| Compound | Space group | Functional | Result |
|---|---|---|---|
| Zr$_{6}$PdZn | I4/mmm | r2SCAN | intrinsic London penetration depth from r²SCAN, with any correction for spin-orbit coupling 87 nm; intrinsic coherence length ξ$_{0}$ (r²SCAN, SOC-corrected where applicable) 368 nm; r2SCAN λ⟨ω²⟩ with spin-orbit correction where applied 88 meV²; ω$_{log}$ (r2SCAN, with any SOC correction) 7.9 meV |
| Ba2N | R-3m | r2SCAN | intrinsic London penetration depth from r²SCAN, with any correction for spin-orbit coupling 110 nm; intrinsic coherence length ξ$_{0}$ (r²SCAN, SOC-corrected where applicable) 1283 nm; r2SCAN λ⟨ω²⟩ with spin-orbit correction where applied 190 meV²; ω$_{log}$ (r2SCAN, with any SOC correction) 13.4 meV |
| NbRh$_{7}$ | Fm$\bar{3}$m | r2SCAN | intrinsic London penetration depth from r²SCAN, with any correction for spin-orbit coupling 35 nm; clean-limit coherence length 2057 nm; r2SCAN λ⟨ω²⟩ with spin-orbit correction where applied 166 meV²; ω$_{log}$ (r2SCAN, with any SOC correction) 20.2 meV |
| YPd2Al3 | P6/mmm | r2SCAN | intrinsic London penetration depth from r²SCAN, with any correction for spin-orbit coupling 43 nm; intrinsic coherence length ξ$_{0}$ (r²SCAN, SOC-corrected where applicable) 1732 nm; r2SCAN λ⟨ω²⟩ with spin-orbit correction where applied 176 meV²; ω$_{log}$ (r2SCAN, with any SOC correction) 17.0 meV |
| C40 NbSi$_{2}$ | P6$_{2}$22 | r2SCAN | intrinsic London penetration depth from r²SCAN, with any correction for spin-orbit coupling 66 nm; intrinsic coherence length ξ$_{0}$ (r²SCAN, SOC-corrected where applicable) 2064 nm; r2SCAN λ⟨ω²⟩ with spin-orbit correction where applied 366 meV²; ω$_{log}$ (r2SCAN, with any SOC correction) 28.5 meV |
| MgPdIn$_{4}$ | I4/mcm | r2SCAN | intrinsic London penetration depth from r²SCAN, with any correction for spin-orbit coupling 45 nm; clean-limit coherence length 863 nm; r2SCAN λ⟨ω²⟩ with spin-orbit correction where applied 74 meV²; ω$_{log}$ (r2SCAN, with any SOC correction) 9.1 meV |
| Sc5Se6 | C2/m | r2SCAN | intrinsic London penetration depth from r²SCAN, with any correction for spin-orbit coupling 59 nm; intrinsic coherence length ξ$_{0}$ (r²SCAN, SOC-corrected where applicable) 2075 nm; r2SCAN λ⟨ω²⟩ with spin-orbit correction where applied 168 meV²; ω$_{log}$ (r2SCAN, with any SOC correction) 18.8 meV; clean-limit depairing current density 1.38 MA/cm² |
| Sc$_{4}$GaS$_{2}$ | Cmcm | r2SCAN | intrinsic London penetration depth from r²SCAN, with any correction for spin-orbit coupling 97 nm; intrinsic coherence length ξ$_{0}$ (r²SCAN, SOC-corrected where applicable) 385 nm; r2SCAN λ⟨ω²⟩ with spin-orbit correction where applied 199 meV²; ω$_{log}$ (r2SCAN, with any SOC correction) 15.0 meV; superconducting thermodynamic critical field B$_{c}$ at T = 0 K 7 mT |